Calculated properties

Formula; Space group; System; Method; Remark; Eigenvalue of the ¹³⁹La hyperfine interaction tensor with the smallest absolute value [MHz]; Middle eigenvalue of the ¹³⁹La hyperfine interaction tensor (ordered by absolute value) [MHz]; Largest-magnitude principal value of the ¹³⁹La hyperfine tensor [MHz]
hexagonal La2O3; P-3m1; Y–N complex (Y_La–N_O), charge 0, spin 1/2, on the O site with 6 La at a mean 2.73 Å, about Cs symmetry, nucleus: La with 6 O at 2.35 to 2.73 Å and 1 N at 2.87 Å, 2.87 Å from the atom with the most spin; HSE06; the isotropic part lacks core polarization; -7.45; -14.4; -17.2